Computed values

thermal CoSi₂ ALD on Si-terminated CoSi₂(111) with the β-diketonate precursor Co(acac)3 pulsed before the co-reactant SiH₃N(CH₃)₂ (doses: 10 Pa for 2 s then 100 Pa for 10 s, with 5 s purges, acac: acetylacetonate) was studied in a mean-field microkinetic model on RPBE//rev-vdW-DF2 (worse than guessing on published processes) (remark: this model missed its lab check; growth from the precursor alone may be false; the model has no sink for the precursor's carbon, so any that stays limits growth; no growth of CoSi2; that may be false, as this functional puts deposition too far uphill), where its net Co GPC at 400 °C equals 0.00 atoms/nm² and its net Si GPC at 400 °C equals 0.00 atoms/nm².

the reaction CH3NHC* → CH2NHC* + H* on Ru(10-11) was studied in rev-vdW-DF2 (remark: not checked against measurements), where its surface reaction energy ΔE, each adsorbate in its own cell equals -0.04 eV.

the ligand exchange reaction [Mn(H₂O)₆]²⁺ + NH₂OH → [Mn(NH₂OH)(H₂O)₅]²⁺ + H₂O in water (ligand, in any protonation state: hydroxylamine) was studied in r²SCAN-D4/SMD//B3LYP-D4 with no outer waters (remark: the same calculation in ωB97M-V/SMD missed its lab check; the method's mean absolute error on like measurements is 8.8 log units), where its log K for binding at 25 °C equals 1.3.

Within DD-PBE0 + transition-state theory with r²SCAN prefactors, oxygen vacancy (V_O) in amorphous gallium zinc oxide with Ga:Zn = 2:1 (independent structural model 1 with 168 atoms) (remark: a learned potential made the glass; not checked against measurements) is found to have an activation energy of the defect diffusion coefficient, charge +2, 100–400 °C of 2.10 eV and a log10 of the Arrhenius prefactor of the diffusivity in cm²/s for charge +2 between 100 and 400 °C of -1.3.

Within transition-state theory on r²SCAN+rVV10, one Ne atom in a-SiN:H ([H] = 20 at.%, cell composition Si₄₄N₆₂H₂₆) (in a ring of 9 Si and 9 N atoms at the bottleneck of a single cell, with a closest contact of 2.04 Å (Ne–H), centered 1.67 Å from the nearest atom in the unperturbed amorphous structure) (remark: not checked against measurements; the glass is a bond-switching model; uncertain by an order of magnitude or more; a real film may be far more permeable) is found to have a cell-specific log10 permeability (mol/(m s Pa), dilute gas, T = 25 °C) of -22.3, a cell-specific log10 permeability (mol/(m s Pa), dilute gas, T = 200 °C) of -19.2 and a cell-specific log10 permeability (mol/(m s Pa), dilute gas, T = 400 °C) of -17.6.

Within r²SCAN, barium niobium oxide (Ba₂Nb₅O₉) (space group P4/mmm, no. 123) (r2SCAN-relaxed structure) is found to have a ballistic conductance per unit area across the (001) plane of 0.0731 ×10¹⁵ S/m², a ballistic conductance per unit area across the (100) plane of 0.316 ×10¹⁵ S/m², a ballistic conductance per unit area across the (110) plane of 0.291 ×10¹⁵ S/m², a ballistic conductance per unit area across the (101) plane of 0.299 ×10¹⁵ S/m² and a ballistic conductance per unit area across the (111) plane of 0.285 ×10¹⁵ S/m².

The etch step (*O)2SiF2 + FNO(g) → (*O)SiF3 + *ONO (FNO breaking the Si-O back bond) on amorphous SiO2 with 4.1 F per nm² (at the Si that starts bonded to F at 1.56, F at 1.58, O at 1.60 and O at 1.61 Å, whose 1.61 Å bond breaks, 1.45 nm² cell) was studied in r²SCAN+rVV10 (remark: one patch of a glass that a learned potential made; one site of one small amorphous model; the surface is metastable, as it has a lower form), where its bond length d_Si–F in the product for the bond formed in the reaction equals 1.57 angstrom and its bond length d_O–N in the product for the bond formed in the reaction equals 1.66 angstrom.

Within transition-state theory on ωB97M-V//PBE0-D3(BJ), the gas-phase reaction TiCl3(NHiPr) → TiHCl3 + HN=CMe2 (remark: not checked against measurements; the saddle lies below the separated products) is found to have a log10 of the high-pressure-limit rate constant in s⁻¹ at 200 °C of -5.7, a log10 of the high-pressure-limit rate constant in s⁻¹ at 300 °C of -2.4 and a log10 of the high-pressure-limit rate constant in s⁻¹ at 400 °C of 0.0.

the reactant complex of the gas-phase abstraction Ru(cymene)(chd) + OH → Ru(cyclo[C(C(CH3)2)CHCHC(CH3)CHCH])(chd) + H2O (doublet; chd: 1,3-cyclohexadiene, cymene: p-cymene) was studied in r²SCAN-D4//ωB97X-D3(BJ) (remark: not checked against measurements), where its enthalpy change from the free reactants at 298 K equals -147.8 kJ mol⁻¹.

the gas-phase reaction PdBr⁻ → Pd⁻ + Br was studied in ωB97M-V//ωB97X-D3(BJ) (remark: not checked against measurements; includes a large, rough spin-orbit shift), where its ΔE of dissociation at 0 K equals 4.13 eV.

Within r²SCAN+rVV10 on rescaled PBEsol geometries, the step along [011] on the (100) surface of TiN (space group Fm-3m) (unreconstructed, one layer high, from the vicinal (9 -1 1) surface with terraces 13.4 Å wide, second lowest-energy edge termination in PBEsol at midway chemical potentials, whose least coordinated atom is Ti with 3 neighbours, with 0.5 fewer N atoms per period than the crystal and its terraces would have) (remark: this method missed its lab check; run without spin, though a magnetic state lies lower) is found to have a ledge energy per edge period with μ at the mean of its pure-element bounds of 1445 meV, a step line energy at the midpoint of the chemical potential range bounded by the pure elements of 482.6 meV/Å, a titanium-rich step-edge formation energy per repeat (μ_Ti at its pure-element value) of 422 meV and a nitrogen-rich step-edge formation energy per repeat (μ_N at its pure-element value) of 2468 meV.

polar orthorhombic (Pca21) ZrO2 with Sn on 12.5% of the cation sites (stress-free, one quasi-random Zr28Sn4O64 cell, uniform polarization reversal through the tetragonal structure) was studied in HSE06 on r²SCAN+rVV10 geometries (remark: not checked against measurements), where its ferroelectric switching barrier equals 38.4 meV per formula unit.

Within vdW-DF2, SiMe3(NMe2) adsorbed on Ir(111), with a quarter layer of O in fcc hollows (2×2) (coverage 0.98 per nm², intact) (remark: at best metastable, as a reacted form is lower in r2SCAN+rVV10) is found to have a shortest H-Ir bond length between adsorbate and surface of 2.00 angstrom.

Within rev-vdW-DF2, Rh(CH₂CHCH)(CO)₂ adsorbed on the Rh(111) surface precovered with 9.9 × 10^14 O atoms/cm² (lateral cell area: 1.01 nm²) (remark: this method missed its lab check on clean surfaces; the layer rearranges into a higher form than its reference, and a lower one may exist; the search may have missed a lower arrangement of the layer) is found to have a formation energy (reference phases: Rh(s), CH₄(g), H₂O(g), H₂(g)) of 7.25 eV.

the gas-phase oxidative-addition pathway from Ru(C₆H₆) + CH₃OH to RuH(C₆H₆)(CH₃O) was studied in PBE0-D3(BJ)//ωB97X-D3(BJ) (ωB97X-V for some structures) (remark: the same calculation in ωB97M-V missed its lab check on transition metals' reaction enthalpies), where its ΔH_rxn at 298 K equals -148.7 kJ mol⁻¹.

Within rev-vdW-DF2//r²SCAN+rVV10, HF adsorbed on GaN(10-10) carrying a single NH₂ on every top-layer Ga and a single H on every top-layer N (associative (non-dissociative) adsorption at 1.01 nm⁻²) (remark: not checked against measurements; at best metastable, as a reacted form is lower in r2SCAN+rVV10) is found to have an E_slab+ads − E_slab − E_ads,free of -0.56 eV.

Within PBEsol ΔSCF on HSE06 geometries, an O atom (bonded to 1 Si at 1.62 Å and 3 La at 2.52 to 2.87 Å; 0.3 Å into the amorphous La2O3 from the interface) in a stack of a-La₂O₃/a-SiO₂ stack (remark: atoms' shifts narrowly missed their lab check; one small model of the interface) is found to have a ΔBE(O 1s) vs. the amorphous La₂O₃ interior mean of 1.96 eV, an initial-state contribution to the O 1s core-level shift relative to the mean line inside the amorphous La₂O₃ of 0.90 eV and a final-state contribution to the O 1s core-level shift relative to the mean line inside the amorphous La₂O₃ of 1.06 eV.

The band of the O-H stretch of hydrogen-bonded OH bonded to two Hf (one mode per cell) at the reacting site after the step O-H* + SiMe3(NMe2) → O-SiMe3* + HNMe2 on hydroxylated monoclinic HfO₂(-111) with terminal and bridging OH densities of 2.3 and 2.3 nm⁻² respectively (A_cell = 1.3 nm²) was studied in r²SCAN+rVV10 (remark: such values missed their lab check in r2SCAN+rVV10; the product may have lower forms), where its harmonic vibrational frequency equals 3254 cm⁻¹ and its harmonic band position after H → D exchange equals 2372 cm⁻¹.

Within PBEsol on rescaled r²SCAN geometries, a free-standing [110] nanowire (d = 0.44 nm) of rhodium silicide (RhSi) (space group P2₁3, no. 198) (periodic Rh₄Si₄ cell of 8 atoms, current parallel to the wire, at 300 K) (remark: not checked against measurements; partly reconstructed from the ideal cut) is found to have a ballistic conductance G_b of 1.28 G₀, a G_ballistic/A of 0.641 ×10¹⁵ S/m², a ratio of ballistic conductance per cross-sectional area to that of the bulk of 6.37 and a fraction of bulk conductivity at the same constant scattering time of 8.66.

Within r²SCAN+rVV10//rev-vdW-DF2, the reaction BN* → B* + N* on Co/Si-terminated CoSi(100) (remark: the same calculation in rev-vdW-DF2 missed its lab check; the saddle has no imaginary mode on a rigid slab; the slab's lower magnetic state isn't used) is found to have a barrier height from the adsorbed reactant to the transition state of 1.78 eV.

Within ωB97M-V//ωB97X-D3(BJ), gaseous SiCl3(OCH2CF3) (name: trichloro(2,2,2-trifluoroethoxy)silane) is found to have a contribution of oxygen 2p atomic orbitals to the molecular orbital that loses an electron on vertical ionization of 46 %, a contribution of chlorine 3p atomic orbitals to the molecular orbital that loses an electron on vertical ionization of 41 %, a contribution of hydrogen 1s atomic orbitals to the molecular orbital that loses an electron on vertical ionization of 8 %, a contribution of carbon 2p atomic orbitals to the molecular orbital that loses an electron on vertical ionization of 4 % and an RMS radius of the orbital vacated by vertical ionization of 2.0 angstrom.

the reaction SiH2Br* → SiH2* + Br* on Si-terminated tetragonal WSi2(112) was studied in harmonic transition-state theory on r²SCAN+rVV10//rev-vdW-DF2 (remark: the same calculation in rev-vdW-DF2 missed its lab check on barriers), where its log10(k_f/s⁻¹) at 200 °C equals 7.5, its log10(k_f/s⁻¹) at 300 °C equals 8.3, its log10(k_f/s⁻¹) at 400 °C equals 8.9 and its lg(k_rev/s⁻¹) at 300 °C, site-normalised, unit coverages equals 2.6.

Within ωB97M-V//ωB97X-D3(BJ), the gas-phase reaction SiCl(CH3)3 + B(OH)(OSiH3)2 → Si(CH3)3(OB(OSiH3)2) + HCl (second reactant: a molecular model of boron's hydroxyl; surface modeled: silica) is found to have an Eckart tunnelling correction κ for the highest-energy TS at 100 °C of 1, an Eckart tunnelling correction κ for the highest-energy TS at 200 °C of 1, an Eckart tunnelling correction κ for the highest-energy TS at 300 °C of 1 and an Eckart tunnelling correction κ for the highest-energy TS at 400 °C of 1.

gaseous Ni(NH3)⁻ (doublet, in loosely held pieces, anion of: amminenickel) was studied in ωB97X-D3(BJ), where its Ni-N internuclear distance equals 3.594 angstrom.

SiH₃OH(a) → SiH₂OH(a) + H(a) on the Mo(111) facet was studied in rev-vdW-DF2 (remark: this method missed its lab check; it probably has a faster way to split), where its barrier height from the adsorbed reactant to the transition state equals 0.01 eV and its transition-state level on the energy profile, with the gas-phase reactant as zero equals -1.81 eV.

pyridine adsorbed on Si(100)-(2×1), with one NH2 and one H on each dimer, and every NH2 on the same side of the row (associative (non-dissociative) adsorption at 0.85 nm⁻²) was studied in r²SCAN+rVV10 (remark: not checked against measurements), where its E_slab+ads − E_slab − E_ads,free equals -0.49 eV.

An H atom (neighbours In at 1.91 Å (which has 5 O), In at 2.00 Å (4 O), In at 2.32 Å (4 O); nearest O at 2.38 and 2.46 Å) at an O vacancy holding two H (charge +2; as one H on metal and a hydroxyl; the missing O was bonded to 4 In; nearest metals In at 2.3 Å, In at 2.3 Å, In at 2.3 Å, In at 2.6 Å and Ga at 3.6 Å) in low-density amorphous InGaZnO₄ (5.53 g/cm³) was studied in LAK on r²SCAN geometries (remark: such values missed their lab check, which had only other elements; a learned potential made the glass), where its C_Q(²H) equals 0.031 MHz and its asymmetry parameter of the nuclear quadrupole interaction equals 0.57.

gaseous BFI2⁻ (doublet, anion of: fluorodiiodoborane) was studied in ωB97X-D3(BJ), where its net atomic charge of boron in the Hirshfeld scheme equals -0.10 e, its net atomic charge of fluorine in the Hirshfeld scheme equals -0.22 e, its charge on each iodine atom by Hirshfeld partitioning equals -0.34 e, its Hirshfeld ρ_s(B) equals 0.63, its Hirshfeld ρ_s(F) equals 0.07 and its Hirshfeld spin population on each I atom equals 0.15.

the aqueous cleavage of the Si-Cl bond of Si(SiH3)3-Cl (a cluster model of silicon after a halogen's etch) by HF (3 further explicit waters, etchant at 1 mol/L, associative path) was studied in B3LYP-D4/C-PCM (remark: this method missed its lab check; rough, as its top isn't a saddle; a lower path may exist), where its Gibbs free energy rise ΔG (25 °C, between the two barrier-defining points of ωB97M-V) equals 68.3 kJ mol⁻¹.

an O vacancy with added H near the interface of amorphous Al2O3 on amorphous InGaZnO4 (0.6 Å into the amorphous Al2O3 from interface 1) was studied in HISS (remark: one site in one model; one charge is only metastable; the passivant doesn't stay bonded at the defect; its depth differs with its charge; the same calculation in HSE06 missed its lab check), where its E_t − E_v (+3/+1), a-InGaZnO₄ equals 3.96 eV.

Within r²SCAN ΔSCF on r²SCAN+rVV10 geometries, a surface Ni atom (bonded to H, 6 Al and 4 Ni, and to Si of the adsorbate; level with the adsorbate-free surface's top heavy atom) beside intact adsorbed SiH3 on clean (110) surface of NiAl (surface concentration Γ = 1.08 nm⁻²) (remark: its lab check passed, but had no case like this) is found to have a BE(Ni 2p3/2) relative to the Fermi edge with single-line experimental calibration of 853.09 eV, a binding energy offset of the nickel 2p3/2 photoemission peak from the substrate's own peak of 0.22 eV, a Ni 2p3/2 core-level shift excluding final-state screening, relative to the same line of the substrate of 0.29 eV and a relaxation contribution to the Ni 2p3/2 chemical shift with respect to the substrate peak of -0.07 eV.

Within r²SCAN+rVV10, the reaction HfI4 → HfI3* + I* at a full inhibitor layer of butylphosphonic acid (bound by BuPO3H2 → PC4H10O3* + ½ H2; 5.4 per nm²), less one molecule per cell, on clean W(110) (slab cell with a surface area of 1.48 nm²) (remark: not checked against measurements; the inhibitors move aside, over an unknown barrier; the reference layer relaxed to a lower form) is found to have a reaction energy from the separated reactants to the adsorbed products of 0.41 eV.